Within PBEsol, the (10-10) face of BaPdO<sub>3</sub> (space group No. 186) (14.7-Å-thick slab) is found to have a surface energy per unit area of 0.49 J/m².
The (11-20) face of PtAg<sub>3</sub> (space group No. 166) (7.0-Å-thick slab) was studied in r2SCAN+SOC (remark: doubtful: it includes the strain energy of another functional's geometry), where its surface energy per unit area equals 1.33 J/m².
The (11-20) face of CaHfN<sub>2</sub> (space group No. 166) (11.4-Å-thick slab) was studied in PET-MAD-S 1.6 (machine-learned potential), where its surface energy per unit area equals 2.21 J/m².
Within HSEsol, the (11-20) surface of MgCN2 (space group P63/mmc) (6.5 Å film) (remark: doubtful: it includes the strain energy of another functional's geometry) is found to have a surface energy per unit area of 0.75 J/m².